Relaxed structures from a DFT study of S on O's site next to Zr on Si's site in SiO2 (P3221)

They can include metastable forms, forms that only their symmetry keeps from distorting, and reference structures, such as a clean host or a free molecule. Many lattices were held, and may come from another functional. Learned potentials proposed many of the starting structures, and made any amorphous part.

A supercell with the defect (47 O, 1 S, 23 Si and 1 Zr atoms, charge +3, net moment 1 μB), relaxed in r2SCAN:
72
Lattice="0 -8.5203 -5.416 0 8.5203 -5.416 9.8384 0 -5.416" pbc="T T T"
O 8.348 0.687 -13.878
O 8.834 3.183 -13.376
O 6.399 -0.928 -13.309
Si 7.438 0.153 -12.649
Si 9.736 4.279 -12.632
O 8.495 -3.073 -11.987
O 6.624 1.352 -11.95
O 8.719 5.367 -11.976
O 3.219 -0.714 -11.464
O 8.301 -0.542 -11.485
O 5.763 3.74 -11.356
Si 8.678 -1.944 -10.794
Si 3.78 -2.033 -10.731
Si 6.228 2.325 -10.742
Si 8.674 6.371 -10.736
O 2.713 2.619 -10.279
O 7.556 -5.929 -10.171
O 5.248 -1.781 -10.13
O 5.097 1.667 -9.803
O 7.47 2.633 -9.668
O 7.721 -2.41 -9.594
O 2.805 -2.537 -9.541
O 7.619 5.841 -9.515
Si 8.7 -6.406 -9.141
Si 3.673 1.984 -9.131
Si 6.243 -2.32 -8.966
Si 6.157 6.52 -9.041
Si 1.378 -2.355 -8.864
Si 8.646 1.705 -8.891
O 3.074 0.626 -8.518
O 5.779 -3.777 -8.442
O 8.132 0.299 -8.332
O 5.64 5.099 -8.349
O 1.012 -3.863 -8.084
O 3.821 3.121 -7.968
O 3.885 -5.424 -7.752
Zr 7.703 4.276 -7.83
O 6.233 -1.338 -7.68
O 1.341 -1.211 -7.749
O 8.865 2.743 -7.643
Si 4.671 4.27 -7.287
Si 4.871 -4.262 -7.199
Si 2.268 0.031 -7.244
Si 7.205 -0.205 -7.094
O 1.496 -7.334 -6.788
O 3.975 -3.03 -6.638
O 1.376 1.207 -6.625
S 1.393 -4.082 -6.545
O 6.317 1.023 -6.55
O 6.014 3.579 -6.54
O 3.834 5.256 -6.389
O 3.267 -0.531 -6.112
O 0.687 3.636 -5.962
O 8.105 -0.739 -5.837
Si 1.365 -6.216 -5.675
Si 3.805 -1.906 -5.488
Si 6.209 2.236 -5.515
Si 1.167 2.211 -5.383
O 0.349 -1.885 -4.837
O 5.258 -1.561 -4.837
O 0.194 -6.486 -4.639
O 4.994 2.064 -4.527
O 2.467 2.489 -4.488
O 0.234 6.403 -4.538
O 0.053 1.53 -4.428
O 2.851 -2.48 -4.305
Si 1.378 -2.26 -3.645
Si 3.704 2.05 -3.568
O 0.917 -3.605 -2.881
O 3.508 0.568 -2.943
O 1.44 -1.073 -2.565
Si 2.448 -0.033 -1.88

A supercell with the defect (47 O, 1 S, 23 Si and 1 Zr atoms, charge +3, net moment 1 μB), relaxed in HSE06:
72
Lattice="0 -8.5203 -5.416 0 8.5203 -5.416 9.8384 0 -5.416" pbc="T T T"
O 8.378 0.708 -13.857
O 8.882 3.211 -13.408
O 6.425 -0.907 -13.324
Si 7.469 0.152 -12.644
Si 9.765 4.287 -12.624
O 8.473 -3.107 -11.982
O 8.736 5.35 -11.954
O 6.664 1.336 -11.92
O 3.213 -0.76 -11.5
O 8.332 -0.575 -11.508
O 5.792 3.729 -11.38
Si 8.675 -1.973 -10.805
Si 3.779 -2.048 -10.729
Si 6.213 2.316 -10.744
Si 8.677 6.358 -10.722
O 2.638 2.64 -10.238
O 7.474 -5.929 -10.097
O 5.232 -1.762 -10.116
O 9.808 1.525 -9.903
O 5.036 1.67 -9.865
O 7.707 -2.39 -9.602
O 7.409 2.62 -9.622
O 2.795 -2.535 -9.547
O 7.619 5.827 -9.507
Si 8.684 -6.392 -9.145
Si 3.645 1.999 -9.14
Si 6.238 -2.302 -8.967
Si 6.168 6.527 -9.032
Si 1.379 -2.346 -8.856
Si 8.618 1.704 -8.888
O 3.07 0.643 -8.511
O 5.788 -3.76 -8.447
O 8.134 0.304 -8.301
O 5.648 5.121 -8.324
O 1.015 -3.842 -8.07
O 3.84 3.134 -7.989
O 3.91 -5.414 -7.759
Zr 7.698 4.265 -7.84
O 6.237 -1.329 -7.678
O 1.359 -1.202 -7.747
O 8.879 2.755 -7.669
Si 4.687 4.264 -7.285
Si 4.893 -4.257 -7.206
Si 2.287 0.032 -7.236
Si 7.209 -0.212 -7.075
O 1.529 -7.338 -6.783
S 1.418 -4.091 -6.559
O 4.002 -3.038 -6.627
O 1.41 1.197 -6.591
O 6.031 3.557 -6.568
O 6.327 1.007 -6.513
O 3.861 5.218 -6.352
O 3.297 -0.542 -6.126
O 0.706 3.624 -5.965
O 8.103 -0.761 -5.827
Si 1.336 -6.218 -5.689
Si 3.822 -1.911 -5.489
Si 6.178 2.235 -5.512
Si 1.142 2.199 -5.366
O 0.344 -1.948 -4.846
O 5.266 -1.565 -4.824
O 0.113 -6.483 -4.724
O 4.895 2.11 -4.611
O 0.226 6.409 -4.514
O 2.377 2.468 -4.389
O 2.856 -2.476 -4.317
Si 1.389 -2.251 -3.655
Si 3.683 2.063 -3.563
O 3.551 0.583 -2.925
O 0.96 -3.565 -2.832
O 1.448 -1.019 -2.632
Si 2.468 -0.031 -1.898

A supercell with the defect (47 O, 1 S, 23 Si and 1 Zr atoms, charge +3, net moment 1 μB), relaxed in PBEsol:
72
Lattice="0 -8.5203 -5.416 0 8.5203 -5.416 9.8384 0 -5.416" pbc="T T T"
O 8.336 0.66 -13.902
O 6.371 -0.937 -13.289
O 8.808 3.158 -13.348
Si 7.426 0.153 -12.651
Si 9.721 4.275 -12.631
O 8.489 -3.073 -12.002
O 6.618 1.374 -11.967
O 8.697 5.381 -11.998
O 8.295 -0.527 -11.47
O 3.216 -0.685 -11.446
O 5.752 3.763 -11.337
Si 8.678 -1.946 -10.798
Si 3.785 -2.018 -10.731
Si 6.236 2.338 -10.736
Si 8.677 6.375 -10.737
O 2.75 2.632 -10.303
O 7.606 -5.913 -10.21
O 5.271 -1.769 -10.151
O 5.127 1.655 -9.775
O 7.495 2.657 -9.67
O 7.739 -2.433 -9.58
O 2.828 -2.539 -9.522
O 7.63 5.832 -9.502
Si 8.715 -6.419 -9.141
Si 3.681 1.975 -9.132
Si 6.245 -2.329 -8.969
Si 6.156 6.517 -9.044
Si 1.384 -2.362 -8.858
Si 8.662 1.711 -8.881
O 5.767 -3.794 -8.455
O 3.071 0.604 -8.538
O 5.637 5.078 -8.372
O 8.14 0.289 -8.341
O 1.021 -3.876 -8.078
O 3.799 3.104 -7.946
Zr 7.691 4.271 -7.832
O 3.861 -5.439 -7.73
O 6.223 -1.348 -7.671
O 1.321 -1.217 -7.732
O 8.868 2.751 -7.622
Si 4.661 4.27 -7.288
Si 4.855 -4.262 -7.197
Si 2.256 0.037 -7.248
Si 7.203 -0.205 -7.096
O 1.476 -7.317 -6.812
O 3.944 -3.018 -6.657
O 1.353 1.23 -6.655
O 6.299 1.031 -6.568
S 1.399 -4.059 -6.525
O 6.019 3.596 -6.534
O 3.814 5.274 -6.406
O 3.256 -0.504 -6.093
O 0.676 3.662 -5.939
O 8.101 -0.721 -5.819
Si 1.376 -6.195 -5.681
Si 3.798 -1.895 -5.488
Si 6.23 2.24 -5.513
Si 1.179 2.225 -5.389
O 0.365 -1.88 -4.856
O 5.27 -1.551 -4.858
O 0.24 -6.502 -4.601
O 0.253 6.403 -4.555
O 5.048 2.052 -4.476
O 2.514 2.511 -4.536
O 0.093 1.523 -4.402
O 2.863 -2.49 -4.289
Si 1.375 -2.27 -3.642
Si 3.713 2.042 -3.568
O 3.496 0.545 -2.967
O 0.907 -3.636 -2.904
O 1.415 -1.094 -2.537
Si 2.433 -0.031 -1.88

A supercell with the defect (47 O, 1 S, 23 Si and 1 Zr atoms, charge +3, net moment 1 μB), relaxed in RPBE:
72
Lattice="0 -8.5203 -5.416 0 8.5203 -5.416 9.8384 0 -5.416" pbc="T T T"
O 8.286 0.625 -13.924
O 6.318 -0.976 -13.258
O 8.771 3.11 -13.292
Si 7.372 0.145 -12.656
Si 9.699 4.261 -12.632
O 8.508 -3.036 -12.001
O 6.527 1.368 -12.012
O 8.671 5.374 -12.004
O 3.233 -0.633 -11.423
O 8.256 -0.486 -11.447
O 5.739 3.771 -11.331
Si 8.678 -1.906 -10.784
Si 6.248 2.339 -10.751
Si 8.677 6.39 -10.754
Si 3.787 -1.997 -10.741
O 2.804 2.596 -10.317
O 7.665 -5.897 -10.242
O 5.292 -1.771 -10.186
O 7.575 2.653 -9.769
O 5.192 1.666 -9.71
O 7.753 -2.451 -9.572
O 2.846 -2.531 -9.517
O 7.624 5.857 -9.507
Si 8.716 -6.44 -9.12
Si 3.713 1.953 -9.111
Si 6.248 -2.325 -8.977
Si 6.129 6.502 -9.048
Si 1.388 -2.365 -8.869
Si 8.709 1.724 -8.917
O 5.759 -3.791 -8.458
O 3.102 0.567 -8.539
O 8.171 0.297 -8.384
O 5.611 5.042 -8.395
O 1.049 -3.906 -8.093
O 3.768 3.082 -7.909
Zr 7.687 4.288 -7.805
O 3.854 -5.454 -7.744
O 6.218 -1.316 -7.695
O 1.289 -1.214 -7.744
O 8.853 2.757 -7.633
Si 2.24 0.034 -7.256
Si 4.63 4.267 -7.275
Si 4.839 -4.266 -7.2
Si 7.222 -0.178 -7.132
O 1.42 -7.332 -6.789
O 3.914 -3.023 -6.657
O 1.33 1.246 -6.695
O 6.318 1.068 -6.605
S 1.348 -4.073 -6.508
O 5.98 3.626 -6.467
O 3.768 5.31 -6.442
O 3.221 -0.5 -6.074
O 8.131 -0.693 -5.853
O 0.705 3.69 -5.942
Si 1.393 -6.219 -5.639
Si 3.772 -1.898 -5.48
Si 6.257 2.237 -5.494
Si 1.238 2.248 -5.415
O 5.255 -1.542 -4.865
O 0.366 -1.798 -4.837
O 2.646 2.53 -4.663
O 0.266 6.404 -4.582
O 0.291 -6.522 -4.513
O 5.155 1.945 -4.384
O 2.851 -2.495 -4.263
O 0.215 1.553 -4.346
Si 1.352 -2.275 -3.624
Si 3.744 2.018 -3.585
O 0.848 -3.675 -2.963
O 3.418 0.53 -2.997
O 1.389 -1.157 -2.45
Si 2.397 -0.037 -1.861
